First-principles data

Within PBEsol, monoclinic FeNbSe$_4$ (P2/m) (at 1 GPa) is found to have a magnetic moment per atom of 0.00 μ_B/atom. Within PBEsol, tetragonal ordered Cd$_{0.5}$Hg$_{0.5}$S (P-4m2) (under +2.25% shear between [110] and [001]) is found to have a strain energy per atom of 0.990 meV/atom and a shear stress component of 0.564 GPa. Within PBEsol, monoclinic TiNbAs$_2$Cl$_2$ (P2/m) is found to have a volume per atom of 18.9 Å3/atom. Within LDA, MgGeN2 (P3m1) is found to have a Voigt–Reuss–Hill shear modulus of 78.04 GPa, a Hill Young's modulus E$_H$ of 198.3 GPa, an elastic stiffness constant C$_{11}$ of 266.4 GPa, an elastic stiffness constant C$_{12}$ of 99.90 GPa and an elastic stiffness constant C$_{13}$ of 65.09 GPa. Within Stillinger-Weber (force field), tetragonal ordered Cd$_{0.5}$Zn$_{0.5}$S (P-4m2) (using the CdZnSe$_2$ cell parameters) is found to have an elastic stiffness constant C$_{44}$ of 41.37 GPa, a VRH Poisson's ratio of 0.219, a polycrystalline longitudinal sound velocity of 5.019 km/s, a polycrystalline shear wave velocity of 3.010 km/s and a Debye temperature derived from elastic moduli of 338.5 K. Within PET-OMAD-S+D3(BJ) (machine-learned potential), hexagonal ordered Ge$_{1.5}$Sn$_{1.5}$N$_4$ (P-6) is found to have a bulk modulus B of 97 GPa. Lu4IrCuZn2 (R-3m) was studied in optB88-vdW (remark: doubtful: it includes the strain energy of another functional's geometry), where its formation enthalpy equals -0.55 eV atom⁻¹. Li2MnNbO4 (Imma) was studied in PBE, where its magnetic moment per atom equals 0.59 μ_B/atom. Within HSEsol, trigonal ordered W$_{0.5}$Mo$_{0.5}$S$_{1.5}$Se$_{0.5}$ (P3m1) (biaxially strained by -1.5% in the (0001) plane) is found to have a calculated smallest valence-to-conduction band gap at the same k-point of 2.481 eV. Within PBE, cubic TaSi$_3$Ge$_4$ (P-43m) is found to have a formation enthalpy of 0.41 eV atom⁻¹. Within PBEsol, L12 TiZn3 (Pm-3m) is found to have a lowest zone-centre optic mode frequency (negative when imaginary) of 141.5 cm^-1. Within LDA, tetragonal LaSiGeTaO$_8$ (I-4m2) (remark: doubtful) is found to have an orientationally averaged effective hole mass (harmonic average) of 0.874 m_0. Within PBEsol, tetragonal HfO$_2$ (biaxially strained by -1.6% in the (001) plane) is found to have a relative change in the (001) interplanar spacing of 0.746 %. SrGdCu10 (P6/mmm) was studied in SevenNet-0 (machine-learned potential) (remark: without LO-TO splitting), where its highest Γ-point phonon frequency equals 270 cm^-1. Ca2Y2CSb2 (P-6m2) (on the lattice of Ca2Y2CAs2) was studied in AM05 (remark: doubtful), where its DOS near E$_F$ (about ±0.2 eV) equals 0.125 states/eV per atom. Within PBE, Cd2AlNbS6 (R3) ((11-20)-plane biaxial strain: +0.75%) is found to have a relative change in the (11-20) interplanar spacing of -0.539 %.